First-principles data

Compound	Space group	System	Method	Surface energy per unit area [J m-2]
orthorhombic NiIrSb2 (111) surface	Pnnm, no. 58	no spin	r2SCAN+rVV10	1.44